Simulation summary

Br-for-OH exchanged (5.2 nm⁻²) reconstructed amorphous InGaZnO4 with OH, recoil ejection of GaBr from the surface, kick along the outward normal to the group GaBr as a whole with ligands that it shared with its neighbours, which has 4 Ga-O and 1 Br-In bonds to the surface and whose Ga lies 2.33 Å below the highest atom, 1.16 nm² cell at 0 K, one trajectory after a recoil of 16.91 eV by r2SCAN molecular dynamics (remark: a learned potential made the glass) => gain in potential energy (at 98.8 fs) 7.73 eV, gain in potential energy (at 119.8 fs) 9.07 eV, gain in potential energy (at 143.8 fs) 9.68 eV, gain in potential energy (at 170.14 fs) 10.30 eV, gain in potential energy (at 206.33 fs) 12.07 eV, gain in potential energy (at 258.88 fs) 11.77 eV
the Σ11 (332)[1-10] symmetric tilt grain boundary in rock-salt HfN by r²SCAN (remark: may depend on the cell's size) => shortest Hf-Hf distance 2.94 Å, shortest Hf-N distance 2.09 Å, shortest N-N distance 2.61 Å
RuTi (space group Pm-3m), N trapped at a vacancy of Ti by r2SCAN+rVV10 on rescaled r2SCAN geometries (remark: not checked against measurements) => log10 of the vacancies per host atom needed to trap half of the N (100 °C) -8.0, log10 of the vacancies per host atom needed to trap half of the N (400 °C) -4.9, log10 of the vacancies per host atom needed to trap half of the N (800 °C) -3.4
a single Sn adatom on Mg(0001) by transition-state theory on PBEsol (remark: the same calculation in r2SCAN+rVV10 missed its lab check on barriers; the prefactor is assumed, and may be tenfold off; only a scale, as the barrier is under 3 kT) => rate per path of hopping in the easiest direction (25 °C) 6.5e+11 s⁻¹, rate per path of hopping in the easiest direction (100 °C) 1.3e+12 s⁻¹, rate per path of hopping in the easiest direction (250 °C) 3e+12 s⁻¹, rate per path of hopping in the easiest direction (400 °C) 5.2e+12 s⁻¹
wurtzite GaN (space group P63mc, No. 186), Mn substitutional on Ga adjacent to a Cd substitutional on Ga (Mn_{Ga}–Cd_{Ga}), charge 0, spin 3/2, about Cs symmetry, nucleus: Ga with 4 N at 1.93 to 1.96 Å, 3.21 Å from the atom with the most spin, mean of 2 alike by HSE (remark: the isotropic part lacks core polarization) => isotropic ⁶⁹Ga hyperfine coupling a 30.8 MHz, axial ⁶⁹Ga hyperfine coupling b (A∥ = a + 2b) 1.77 MHz
the reaction OH* → H* + O* on Ru/Si-terminated CsCl-type RuSi(110) precovered with 10.3 O per nm², 0.97 nm² cell by harmonic transition-state theory on rev-vdW-DF2 (remark: this method missed its lab check on clean surfaces' barriers; the surface itself rearranges; the layer rearranges into a lower form than its reference; the layer has a lower arrangement that the search missed; counts from the reactant's rearranged layer; may include a further rebuilding of the surface; the barrier may be too low, as DFT didn't follow the whole path) => log10 of the forward rate constant in s⁻¹ (200 °C) 1.4, log10 of the forward rate constant in s⁻¹ (300 °C) 3.3, log10 of the forward rate constant in s⁻¹ (400 °C) 4.7
Wulff-shaped particle of θ (C2/m) Al2O3, clean, from E_bulk and γ only by LDA on r2SCAN+rVV10 geometries (remark: the same calculation in r2SCAN+rVV10 missed its lab check) => equivalent sphere diameter below which it is more stable than the α (corundum, R-3c) phase (at that phase's density) 2.6 nm
amorphous indium gallium zinc oxide with an atomic ratio of In:Ga:Zn = 5:1:6, In atom (bonded to 5 O at 2.10 to 2.23 Å), non-defective cell, melt-quench realization 7 by LAK on r2SCAN geometries (remark: such values missed their lab check, which had only other elements; a learned potential made the glass) => quadrupole coupling C_Q of ¹¹⁵In 167 MHz
CH3O on Rh(111) with 11.9 preadsorbed F atoms per nm², supercell area of 1.01 nm² by rev-vdW-DF2 (remark: this method missed its lab check on clean surfaces) => formation energy (against CH4(g), H2O(g) and H2(g)) 0.97 eV, change in adsorption energy from the clean surface (positive if weaker) 0.13 eV
W(001)/orthorhombic Hf0.5Zr0.5O2/W(001) stack with 6.0 extra O atoms per nm², O atom (bonded to 1 Si at 1.65 Å, 2 Hf at 2.35 to 2.54 Å and 1 Zr at 2.40 Å; bonded to the added Si; 4.1 Å into the orthorhombic Hf0.5Zr0.5O2 from the electrode's outer plane that the polarization points towards) at Si on Zr's site (3.5 Å into the orthorhombic Hf0.5Zr0.5O2 from the electrode's outer plane that the polarization points towards) in a stack by LAK ΔSCF on r2SCAN geometries (remark: atoms' shifts narrowly missed their lab check; one small model of the interface; the stack has a lower, rebuilt form; atoms move off their sites; the oxide's binding energies are probably too high) => core-level O 1s binding energy (from the Fermi level, calibrated to one measured line) 532.45 eV
amorphous In2O3, O atom (neighbours In at 2.10 Å (which has 6 O), In at 2.15 Å (6 O), In at 2.18 Å (5 O), In at 2.45 Å (6 O); 2.57 Å from the defect) at interstitial H (charge -1; as H on metal; nearest metals In at 1.9 Å, In at 2.0 Å, In at 2.8 Å, In at 3.3 Å and In at 3.6 Å) by r2SCAN ΔSCF (remark: not checked against measurements; a learned potential made the glass; usually not the lowest form at this charge; without the cell's charged background, about 0.2 eV higher per unit of positive charge) => core-level O 1s binding-energy shift (relative to its element's mean in the defect-free film) -0.69 eV
N vacancy near the Si3N4-on-Si(001) interface after F addition to the defect, 0.3 Å into the a-Si3N4 from interface 1 by HSE (remark: one site in one model; shallow levels aren't counted; the defect moves or rebonds away from this site; includes a wider rearrangement of the stack; its depth differs with its charge) => stable charge with the Fermi level at the VBM of Si 2 e, stable charge with the Fermi level at the CBM of Si 0.00 e
short-circuited Re(0001)/Pca2_1-Hf0.5Zr0.5O2(001)/Re(0001) heterostructure, 8-cation-layer ordered-alloy film, hcp Re coherently strained to it, single domain, atomically abrupt interfaces, cubic fluorite as the polarization reference by RPBE on r2SCAN+rVV10 geometries (remark: the same calculation in HSE06 missed its lab check; the electrode is strained by up to 5.5%) => electron barrier (interface that the polarization points away from) 1.36 eV, electron barrier (interface that the polarization points toward) 2.25 eV, hole barrier (interface that the polarization points away from) 2.82 eV, hole barrier (interface that the polarization points toward) 1.94 eV
OH/H-terminated AlN(10-10) (one OH on each surface Al, one H on each surface N), band of the bend of OH bonded to Al (mixed with the Al-O stretch of OH bonded to Al; 3 modes per cell) at the reacting site before the step O-H* + SiMe3(NMe2) → O-SiMe3* + HNMe2, 0.9 nm² surface cell by rev-vdW-DF2 (remark: not checked against measurements) => infrared intensity (per cell, field normal to the surface) 52 km/mol
HfZrO4 (space group Pc, No. 7), Y substitutional on Zr adjacent to a Ga substitutional on Hf (Y_{Zr}–Ga_{Hf}), polar orthorhombic phase, Hf and Zr in alternate (001) planes, charge -1, spin 1/2, about C1 symmetry, nucleus: O with 2 Hf at 2.03 to 2.23 Å and 1 Zr at 2.18 Å, 2.51 Å from the atom with the most spin by DD-PBE0 on HSE06 geometries (remark: this charge is never the stable one) => isotropic ¹⁷O hyperfine coupling a -20.3 MHz, axial ¹⁷O hyperfine coupling b (A∥ = a + 2b) -20.4 MHz, net spin on the atom (in its Voronoi cell) 0.119 electrons
Ga-Zn-O in the amorphous phase (Ga:Zn at. ratio 1:2), Zn atom (bonded to 4 O; 3.74 Å from the defect) at interstitial H (charge -1; as H on metal; nearest metals Zn at 1.7 Å, Zn at 1.8 Å, Zn at 1.9 Å, Zn at 2.6 Å and Zn at 3.3 Å) by HSE06 on r2SCAN geometries (remark: such values missed their lab check; a learned potential made the glass; usually not the lowest form at this charge; the sign means little, as η is near 1) => quadrupole coupling C_Q of ⁶⁷Zn -18.2 MHz
In-Ga-O in the amorphous phase (In:Ga at. ratio 2:1), In atom (bonded to 6 O; 3.73 Å from the defect) at an O vacancy holding one H (charge +1; as H on metal; the missing O was bonded to 4 In; nearest metals In at 2.0 Å, In at 2.3 Å, In at 2.4 Å, In at 2.5 Å and In at 3.3 Å) by r²SCAN (remark: such values missed their lab check, which had only other elements; a learned potential made the glass; includes a lasting rearrangement of the glass) => quadrupole coupling C_Q of ¹¹⁵In 134 MHz, field-gradient asymmetry η 0.16
cubic Al3Sc (space group Pm-3m, No. 221), Sb diffusion by exchange with a vacancy, on the Al sublattice, in a pair with one Al vacancy by r²SCAN => Bader charge of Sb (in the lowest state) -1.51 e, magnetic moment of Sb (in the lowest state) 0 μB, relaxation volume (in the lowest state) 5.8 Å³, shortest Sb-Sc distance (in the lowest state) 2.86 Å, shortest Sb-Al distance (in the lowest state) 2.92 Å
orthorhombic HfO2 (space group Pca21, No. 29), polar o-phase (b < c < a setting), uniaxial tensile stress along [001], lateral stresses relaxed by RPBE (remark: the same calculation in r2SCAN missed its lab check; the functionals may not fail in the same way; the crystal gives way abruptly) => ideal tensile strength (first peak of the true stress) 15.0 GPa
otherwise H-covered Ge(001)-2×1, reaction F* + H* → HF(g) (recombinative desorption) at the two atoms of one dimer (Ge-F and Ge-H), 2.56 nm² cell by HSE06-D3(BJ)//r2SCAN+rVV10 with a ωB97M-V cluster correction (remark: not checked against measurements) => reaction energy (to the separated products) 1.80 eV, reaction energy (to the adsorbed products, before desorption) 1.49 eV, desorption energy of the gaseous product 0.31 eV
the gas-phase protolysis Pt(CH3)2(CO)2 + CH3OH → Pt(CH3O)(CH3)(CO)2 + CH4 by transition-state theory with Eckart tunneling on CCSD(T)//ωB97X-D3(BJ) (remark: the same calculation in ωB97M-V missed its lab check on rates; its basis overbinds saddles with such heavy atoms, so the barrier is probably too low) => log10 of the rate constant in cm³ molecule⁻¹ s⁻¹ (100 °C, high-pressure limit) -37.5, log10 of the rate constant in cm³ molecule⁻¹ s⁻¹ (200 °C, high-pressure limit) -32.8, log10 of the rate constant in cm³ molecule⁻¹ s⁻¹ (300 °C, high-pressure limit) -29.6, log10 of the rate constant in cm³ molecule⁻¹ s⁻¹ (400 °C, high-pressure limit) -27.3
amorphous Si3N4 with 4.3 NH2 and 4.3 NH per nm², etch step (*N)3SiF + HF(g) → (*N)2SiF2 + *NH (HF breaking the Si-N back bond, with a neighbouring group of the surface as the proton's relay), at the Si that starts bonded to F at 1.61, N at 1.74, N at 1.74 and N at 1.75 Å, whose 1.74 Å bond breaks, 1.16 nm² cell by HSE06-D3(BJ)//r2SCAN+rVV10 (remark: r2SCAN+rVV10 missed its lab check on barriers; a higher saddle may lie on the way; its edge-sharing tetrahedra may be unusually reactive; one patch of a glass that a learned potential made; one site of one small amorphous model; the saddle covers only a later part of the step; the surface is metastable, as it has a lower form) => transition-state energy (relative to the separated reactants) 1.19 eV
fcc Ag Σ11 (113)[1-10] symmetric tilt grain boundary containing C solute, areal solute density 1/0.70 nm⁻² by r²SCAN (remark: only its sign was checked against measurements) => Rice-Wang change in the work of separation per solute atom (negative if embrittling) (solute at its most stable site on either fracture surface) 0.00 eV, change in the work of separation per area (solute at its most stable site on either fracture surface) 0.00 J/m²
cubic HfC (space group Fm-3m, No. 225), Y diffusion by exchange with a vacancy, on the Hf sublattice, in a pair with one Hf vacancy by optB86b-vdW on r2SCAN geometries (remark: the same calculation in r2SCAN missed its lab check; a lower path may be missing) => activation energy of diffusion at a fixed vacancy concentration 4.31 eV
amorphous indium gallium zinc oxide with an atomic ratio of In:Ga:Zn = 4:2:3, O atom (bonded to 3 In and 1 Zn; 3.71 Å from the defect) at an O vacancy with one H 2.2 Å away (charge -1; as H on metal; the missing O was bonded to 1 In, 1 Ga and 2 Zn; the metals nearest to the vacant site are Zn at 1.4 Å, Ga at 1.5 Å, Zn at 2.0 Å, In at 2.4 Å and Zn at 3.4 Å) by r²SCAN (remark: such values missed their lab check; a learned potential made the glass; it may ionize in a larger cell; metals trap two of the electrons, and in HSE06 such forms are almost never as stable as charge +1; the sign means little, as η is near 1) => quadrupole coupling C_Q of ¹⁷O 1.03 MHz, field-gradient asymmetry η 0.94
SiH4 adsorbed on Si-terminated IrSi(011) (b < a < c) precovered with 5.7 F nm⁻², supercell area of 1.57 nm² by RPBE//rev-vdW-DF2 (remark: the same calculation in rev-vdW-DF2 missed its lab check on clean surfaces; the surface itself rearranges; an adsorbed state may be short-lived; it may split as it lands; the layer has a lower arrangement that the search missed) => adsorption energy (negative if bound) 0.07 eV
c-Si, Cr in an interstitial position adjacent to an Au substitutional (Cr_{i}–Au_{Si}), charge 0, spin 3/2, about C3v symmetry, nucleus: Si with 4 Si at 2.36 to 2.42 Å and 1 Cr at 2.75 Å, 2.75 Å from the atom with the most spin, mean of 3 alike by DD-PBE0 on HSE06 geometries (remark: may be spin-contaminated; sensitive to the k-mesh) => net spin on the atom (in its Voronoi cell) 0.045 electrons
distorted cubic TaN(100) without adsorbates, I atom (bonded to 2 Ta of the surface) of reacted HI (split into I (on Ta) and H (on Ta)), surface coverage 0.65 nm⁻² by r2SCAN on r2SCAN+rVV10 geometries (remark: the thin slab distorts; the surface is metastable, as it has a lower form; other products may be lower) => Bader charge of I (ground state) -0.55 e, Bader charge of I (with the core hole, counting its charge) 0.00 e, adsorbate's gain of Bader electrons with the core hole (which overstates the charge transfer) 0.45
Al(CH3)2 adsorbed on the Al/Ni-terminated (110) surface of NiAl precovered with 1.2 iPr-dad per nm², 1.64 nm² cell, iPr-dad: 1,4-diisopropyl-1,4-diazabutadiene by rev-vdW-DF2 => shortest bond from adsorbate Al to surface Ni 2.54 Å, shortest bond from adsorbate Al to surface Al 2.93 Å, Al-C bond length within the adsorbate 2.00 Å, longest C-H bond length within the adsorbate 1.11 Å
third intermediate in the aqueous cleavage of the Si-Ge bond of SiH2(GeH3)-GeH3 (a cluster model of SiGe) by F⁻ with NH4⁺, 3 further explicit waters, etchant at 1 mol/L, its parts already together, associative path; at this point: with the bond broken and a new group on the center by ωB97M-V/SMD//B3LYP-D4 => intrinsic atomic orbital charge on the central Si 0.93 e, intrinsic atomic orbital charge on the leaving Ge -0.41 e
initially bare Al(110), then modified (added Br: 4.4 per nm²), recoil ejection of AlBr from the surface, kick along the outward normal to the group AlBr as a whole, which has 7 Al-Al bonds to the surface and whose Al lies 2.31 Å below the highest atom, 0.90 nm² cell at 0 K, one trajectory after a recoil of 3.15 eV by r2SCAN molecular dynamics => rise of the AlBr (at 23.21 fs) 0.54 Å, rise of the AlBr (at 46.58 fs) 1.04 Å, rise of the AlBr (at 73.85 fs) 1.53 Å, rise of the AlBr (at 105.02 fs) 2.01 Å, rise of the AlBr (at 147.87 fs) 2.53 Å, rise of the AlBr (at 202.41 fs) 3.02 Å
aluminum at a Σ7 (321)[-111] symmetrical tilt grain boundary in face-centered cubic iridium, occupying Ir lattice sites, 3.62 solutes per nm² by PBEsol + Landauer transport (remark: the same calculation in r2SCAN missed its lab check on pure metals' clean boundaries; the solute changed the boundary's structure; may not be converged) => specific resistance added to the clean boundary's 0.1 fΩ m², specific resistance 0.823 fΩ m², mean electron reflection probability 62.4 %, Landauer conductance per area 0.7579 ×10¹⁵ S/m²